Calculated properties

We ran r2SCAN+rVV10 on amorphous aluminum barium oxynitride (Ba/(Al+Ba) = 0.11, N/(N+O) = 0.43) (remark: a learned potential made the glass) and found that its harmonic vibrational heat capacity per unit mass at 500 K is 0.801 J/(g K) and its harmonic vibrational heat capacity per unit mass at 600 K is 0.842 J/(g K).
When amorphous Si0.67Ba0.33O1.67 is calculated with r2SCAN+rVV10 (remark: a learned potential made the glass), the harmonic vibrational heat capacity per unit mass at 100 K is 0.220 J/(g K), the harmonic vibrational heat capacity per unit mass at 150 K is 0.310 J/(g K), the harmonic vibrational heat capacity per unit mass at 200 K is 0.381 J/(g K), the harmonic vibrational heat capacity per unit mass at 250 K is 0.438 J/(g K), the harmonic vibrational heat capacity per unit mass at 300 K is 0.486 J/(g K) and the harmonic vibrational heat capacity per unit mass at 400 K is 0.557 J/(g K).
When amorphous Se0.55Te0.32Ga0.13 is calculated with r2SCAN+rVV10 (remark: a learned potential made the glass), the harmonic vibrational heat capacity per unit mass at 100 K is 0.201 J/(g K), the harmonic vibrational heat capacity per unit mass at 150 K is 0.232 J/(g K), the harmonic vibrational heat capacity per unit mass at 200 K is 0.246 J/(g K), the harmonic vibrational heat capacity per unit mass at 250 K is 0.253 J/(g K), the harmonic vibrational heat capacity per unit mass at 300 K is 0.257 J/(g K) and the harmonic vibrational heat capacity per unit mass at 400 K is 0.261 J/(g K).
When amorphous La59Hf41 oxynitride with 28% N is calculated with r2SCAN+rVV10 (remark: a learned potential made the glass), the harmonic vibrational heat capacity per unit mass at 100 K is 0.141 J/(g K), the harmonic vibrational heat capacity per unit mass at 150 K is 0.198 J/(g K), the harmonic vibrational heat capacity per unit mass at 200 K is 0.238 J/(g K), the harmonic vibrational heat capacity per unit mass at 250 K is 0.266 J/(g K), the harmonic vibrational heat capacity per unit mass at 300 K is 0.285 J/(g K) and the harmonic vibrational heat capacity per unit mass at 400 K is 0.309 J/(g K).
When amorphous Mo0.58Ti0.16P0.14Nb0.12 is calculated with r²SCAN (remark: a learned potential made the glass), the harmonic vibrational heat capacity per unit mass at 100 K is 0.180 J/(g K), the harmonic vibrational heat capacity per unit mass at 150 K is 0.237 J/(g K), the harmonic vibrational heat capacity per unit mass at 200 K is 0.266 J/(g K), the harmonic vibrational heat capacity per unit mass at 250 K is 0.282 J/(g K), the harmonic vibrational heat capacity per unit mass at 300 K is 0.291 J/(g K) and the harmonic vibrational heat capacity per unit mass at 400 K is 0.302 J/(g K).
When amorphous Te0.66Ge0.34 is calculated with r2SCAN+rVV10 (remark: a learned potential made the glass), the harmonic vibrational heat capacity per unit mass at 100 K is 0.182 J/(g K), the harmonic vibrational heat capacity per unit mass at 150 K is 0.205 J/(g K), the harmonic vibrational heat capacity per unit mass at 200 K is 0.215 J/(g K), the harmonic vibrational heat capacity per unit mass at 250 K is 0.220 J/(g K), the harmonic vibrational heat capacity per unit mass at 300 K is 0.222 J/(g K) and the harmonic vibrational heat capacity per unit mass at 400 K is 0.225 J/(g K).
We ran r2SCAN+rVV10 on melt-quenched amorphous Si0.39Hf0.36Al0.25O1.875 (remark: a learned potential made the glass) and found that its harmonic vibrational heat capacity per unit mass at 500 K is 0.533 J/(g K) and its harmonic vibrational heat capacity per unit mass at 600 K is 0.560 J/(g K).
When amorphous B0.42Si0.3N0.19O0.09 (2.638 g/cc) is calculated with r2SCAN+rVV10 (remark: a learned potential made the glass), the harmonic vibrational heat capacity per unit mass at 100 K is 0.226 J/(g K), the harmonic vibrational heat capacity per unit mass at 150 K is 0.411 J/(g K), the harmonic vibrational heat capacity per unit mass at 200 K is 0.580 J/(g K), the harmonic vibrational heat capacity per unit mass at 250 K is 0.724 J/(g K), the harmonic vibrational heat capacity per unit mass at 300 K is 0.844 J/(g K) and the harmonic vibrational heat capacity per unit mass at 400 K is 1.02 J/(g K).
When amorphous Hf0.8Ti0.2Ox is calculated with r2SCAN+rVV10 (remark: a learned potential made the glass), the harmonic vibrational heat capacity per unit mass at 500 K is 0.362 J/(g K) and the harmonic vibrational heat capacity per unit mass at 600 K is 0.374 J/(g K).
When amorphous Bi0.28Ti0.07Te0.65O1.86 is calculated with r2SCAN+rVV10 (remark: a learned potential made the glass), the harmonic vibrational heat capacity per unit mass at 100 K is 0.168 J/(g K), the harmonic vibrational heat capacity per unit mass at 150 K is 0.226 J/(g K), the harmonic vibrational heat capacity per unit mass at 200 K is 0.270 J/(g K), the harmonic vibrational heat capacity per unit mass at 250 K is 0.301 J/(g K), the harmonic vibrational heat capacity per unit mass at 300 K is 0.324 J/(g K) and the harmonic vibrational heat capacity per unit mass at 400 K is 0.354 J/(g K).
When amorphous Ga0.43Sn0.42Zn0.09Al0.06O1.67 is calculated with r2SCAN+rVV10 (remark: a learned potential made the glass), the harmonic vibrational heat capacity per unit mass at 500 K is 0.516 J/(g K) and the harmonic vibrational heat capacity per unit mass at 600 K is 0.534 J/(g K).
We ran r²SCAN on amorphous Ti0.54Ni0.46 (remark: a learned potential made the glass; some cells are partly ordered) and found that its harmonic vibrational heat capacity per unit mass at 100 K is 0.271 J/(g K), its harmonic vibrational heat capacity per unit mass at 150 K is 0.359 J/(g K), its harmonic vibrational heat capacity per unit mass at 200 K is 0.402 J/(g K), its harmonic vibrational heat capacity per unit mass at 250 K is 0.425 J/(g K), its harmonic vibrational heat capacity per unit mass at 300 K is 0.438 J/(g K) and its harmonic vibrational heat capacity per unit mass at 400 K is 0.452 J/(g K).